First-principles data

## TaNb2Au6 (space group R-3m), at 8 GPa
PET-MAD-S 1.6 (machine-learned potential) results
volume: 16.5 Å³/atom

## F6GaLu (space group R-3, #148)
r²SCAN results
volume: 14.5 Å³/atom

## ordered Ta0.5Nb0.5Bi (space group Pmm2, #25), +2% biaxial strain in the (010) plane
PET-MAD-S 1.6 (machine-learned potential) results
volume: 23.3 Å³/atom

## SnS2 (space group Ibam)
PET-OMAD-S+D3(BJ) (machine-learned potential) results
volume: 26.0 Å³/atom